- Sb₂Se₂ICl in C2/m, no. 12: vdW-DF-cx conduction-band effective mass 0.26 m_0
- KRbCdFCl₃ in Imm2, no. 44: r2SCAN conduction-band effective mass 0.48 m_0
- GaAl3As2PSb in Pm: LDA (remark: doubtful: the gap is so narrow that the bands may be inverted) conduction-band effective mass 0.08 m_0
- CdPbSSe in P-6m2, no. 187: GLLB-SC (remark: doubtful) conduction-band effective mass 0.15 m_0